Computed values

Compound & System & Theory & Remark & Core-level Ga 2p3/2 binding-energy shift (relative to the substrate's own line) [eV] \\
\hline
bare, unpassivated (10-10) GaN & surface Ga atom (bonded to 3 N, and to O of the adsorbate; level with the adsorbate-free surface's top heavy atom) beside intact adsorbed HCOOH, surface coverage 1.01 nm⁻² & PBEsol ΔSCF on r²SCAN+rVV10 geometries & its lab check passed, but had no case like this; at best metastable, as a reacted form is lower & 0.34 \\
pristine β-Ga$_{2}$O$_{3}$(010) & surface Ga atom (bonded to 5 O; 1.7 Å below the adsorbate-free surface's top heavy atom) beside reacted HCl (split into Cl (on Ga) and H (on O)), surface coverage 0.73 nm⁻² & PBEsol ΔSCF on r²SCAN+rVV10 geometries & its lab check passed, but had no case like this; the surface is metastable, as it has a lower form; other products may be lower & 0.09 \\
bare, unpassivated (110) GaAs & surface Ga atom (bonded to 3 As, and to Cl of the adsorbate; 0.4 Å below the adsorbate-free surface's top heavy atom) beside intact adsorbed AlMe2Cl, surface coverage 0.74 nm⁻² & HSE06 ΔSCF on r²SCAN+rVV10 geometries & its lab check passed, but had no case like this & 0.14 \\